Simulation summary

When the (110) surface of GeMgN2 in I-42d (film thickness 8.3 Å) is calculated with LDA, the surface energy per unit area is 2.1 J m-2. When the (100) surface of GeSc5Te4 in I4/m (film thickness 13.7 Å) is calculated with LDA (remark: doubtful: it includes the strain energy of another functional's geometry), the surface energy per unit area is 1.0 J m-2. When the (110) surface of Ag-Al compound AgAl in P4/mmm (film thickness 10.1 Å) is calculated with HSE06 (remark: doubtful: it includes the strain energy of another functional's geometry), the surface energy per unit area is 0.9 J m-2. When the (100) surface of potassium silver vanadium oxide (KAg2VO4) in I-42m (film thickness 5.8 Å) is calculated with r2SCAN, the surface energy per unit area is 0.4 J m-2. We ran MACE-MPA-0 (machine-learned potential) on the (010) surface of Hg2Zn3Se4Te in Imm2 (8.4 Å film) and found that its surface energy per unit area is 0.2 J m-2. When the (11-20) surface of AsHfSbZr in P-6m2 (film thickness 9.7 Å) is calculated with PET-OMat-S (machine-learned potential), the surface energy per unit area is 1.3 J m-2. When the (010) surface of Cu2GeSe2Te in Imm2 (11.9 Å film) is calculated with PET-MAD-S 1.6 (machine-learned potential), the surface energy per unit area is 0.4 J m-2. When the (110) surface of GePtS in Pca21 (film thickness 8.3 Å) is calculated with PBEsol, the surface energy per unit area is 1.5 J m-2. We ran SG4 on the (110) surface of scandium ruthenium silicide (Sc4Ru3Si) in P4/mmm (film thickness 9.1 Å) (remark: doubtful: it includes the strain energy of another functional's geometry) and found that its surface energy per unit area is 2.0 J m-2. We ran HSE06 on the (010) surface of B19′ PdTi (film thickness 11.3 Å) (remark: doubtful: it includes the strain energy of another functional's geometry) and found that its surface energy per unit area is 1.9 J m-2. We ran EAM (force field) on the (0001) surface of Co-Al compound Co3Al4 in R-3m (film thickness 6.4 Å) and found that its surface energy per unit area is 2.0 J m-2. We ran PBEsol on the (10-10) surface of Ru-Ir compound RuIr in P-3m1 (film thickness 7.0 Å) and found that its surface energy per unit area is 3.1 J m-2. We ran AM05 on the (100) surface of Fe-Pt-Ni compound FePt2Ni in I-4m2 (film thickness 7.4 Å) (remark: doubtful: it includes the strain energy of another functional's geometry) and found that its surface energy per unit area is 2.5 J m-2. We ran HSE06 on the (100) surface of PtCu2Al in I-4m2 (5.6 Å film) (remark: doubtful: it includes the strain energy of another functional's geometry) and found that its surface energy per unit area is 1.6 J m-2. When the (11-20) surface of GeIKO6 in P312 (film thickness 7.6 Å) is calculated with r2SCAN+rVV10, the surface energy per unit area is 1.1 J m-2. When the (100) surface of La-Ir-Al compound LaIr2Al2 in P4/nmm (film thickness 6.4 Å) is calculated with PET-OMat-S (machine-learned potential), the surface energy per unit area is 1.4 J m-2.